| Crystal | Symmetry | Theory | Near-Fermi-level density of states (DOS, window half-width ≈ 0.4 eV) [states/eV per atom] |
|---|---|---|---|
| platinum triiodide (PtI3) | P321 | HSE | 0.416 |